Simulation summary

crystal; space group; system; functional; remark; result
hexagonal La2O3; P-3m1; Bi on La's site, net spin 1 μB at charge +1 and 0 μB at charge 0; HSE; "one charge is never the lowest (negative U); such energies were too low in their lab check"; "vertical emission energy if radiative (electron capture at charge +1) 3.45 eV; vertical photoionization energy (electron release from charge 0) 5.17 eV"
baddeleyite-type HfO2; -; hydrogen–barium complex (H(i)–Ba(Hf)), N↑ − N↓ equivalent to 0 μB at q = +1 and 1 μB at q = 0; DD-r²SCAN; "one charge is never the lowest (negative U); such values missed their lab check"; vertical emission energy if radiative (electron capture at charge +1) 0.64 eV
α-Al2O3; R-3c; interstitial tantalum atom, net spin moment: 0 μB for charge +3, 1 μB for charge +2, metastable defect configuration for charge +2; DD-r²SCAN; "one charge is never the lowest (negative U); it has rearranged away from the named sites; such values missed their lab check"; "vertical emission energy if radiative (electron capture at charge +3) 2.54 eV; vertical photoionization energy (electron release from charge +2) 4.94 eV; vertical emission energy if radiative (hole capture at charge +2) 5.21 eV; vertical photoionization energy (hole release from charge +3) 7.61 eV"
4H-SiC; P63mc; vacancy–nitrogen complex (v(C)–N(C)), h and k C sites, moment 0 μB for q = +1 and 1 μB for q = 0, metastable structure for q = 0; HISS; such values missed their lab check; "vertical emission energy if radiative (electron capture at charge +1) 0.45 eV; vertical photoionization energy (electron release from charge 0) 1.90 eV; vertical emission energy if radiative (hole capture at charge 0) 1.78 eV; vertical photoionization energy (hole release from charge +1) 3.23 eV"
diamond cubic Si; Fd-3m; tellurium–bismuth complex (Te(Si)–Bi(Si)), N↑ − N↓ equivalent to 0 μB at q = +3 and 1 μB at q = +2; DD-r²SCAN; "one charge is never the lowest (negative U); the pair isn't bound at some charges; such values missed their lab check"; "vertical emission energy if radiative (electron capture at charge +3) 0.93 eV; vertical photoionization energy (hole release from charge +3) 0.21 eV"
alpha-GaN; -; vacancy–zinc complex (v(Ga)–Zn(Ga)), N↑ − N↓ equivalent to 3 μB at q = -1 and 2 μB at q = -2; DD-r²SCAN; "the spin is unsure; the pair isn't bound at some charges; such values missed their lab check"; "vertical emission energy if radiative (electron capture at charge -1) 1.12 eV; vertical photoionization energy (electron release from charge -2) 2.26 eV; vertical emission energy if radiative (hole capture at charge -2) 1.43 eV; vertical photoionization energy (hole release from charge -1) 2.57 eV"
rutile TiO2; P42/mnm; copper substitutional on titanium, N↑ − N↓ equivalent to 2 μB at q = -1 and 1 μB at q = -2; DD-r²SCAN; "depends on the cell's size; such values missed their lab check"; "vertical emission energy if radiative (electron capture at charge -1) 1.52 eV; vertical photoionization energy (electron release from charge -2) 3.15 eV"
ordered Hf0.5Zr0.5O2; Pc; hydrogen–aluminum complex (H(i)–Al(Zr)), N↑ − N↓ equivalent to 0 μB at q = 0 and 1 μB at q = -1; DD-r²SCAN; "one charge is never the lowest (negative U); the host also self-traps holes; such values missed their lab check"; vertical emission energy if radiative (hole capture at charge -1) 4.64 eV
alpha-quartz SiO2; P3221; vacancy–fluorine complex (v(O)–F(O)), N↑ − N↓ equivalent to 0 μB at q = +1 and 1 μB at q = 0; HISS; such values missed their lab check; "vertical emission energy if radiative (electron capture at charge +1) 0.63 eV; vertical photoionization energy (electron release from charge 0) 5.40 eV; vertical emission energy if radiative (hole capture at charge 0) 3.57 eV; vertical photoionization energy (hole release from charge +1) 8.34 eV"
β-Ga2O3; C2/m; beryllium substitutional on gallium, 4-coordinate Ga site, mean Ga–O bond length 1.84 Å, spin-only moments 1 μB (charge 0) and 0 μB (charge -1); HSE; such energies were too low in their lab check; "vertical emission energy if radiative (electron capture at charge 0) 1.41 eV; vertical photoionization energy (electron release from charge -1) 4.15 eV"
monoclinic ZrO2; P21/c; lead substitutional on zirconium, N↑ − N↓ equivalent to 1 μB at q = +1 and 0 μB at q = 0; DD-r²SCAN; such values missed their lab check; vertical emission energy if radiative (electron capture at charge +1) 3.87 eV
2H-AlN; -; vacancy–scandium complex (v(Al)–Sc(Al)), net spin moment: 1 μB for charge -2, 0 μB for charge -3, metastable defect configuration for charge -2; HISS; such values missed their lab check; "vertical emission energy if radiative (electron capture at charge -2) 2.40 eV; vertical photoionization energy (electron release from charge -3) 4.26 eV; vertical emission energy if radiative (hole capture at charge -3) 2.36 eV; vertical photoionization energy (hole release from charge -2) 4.22 eV"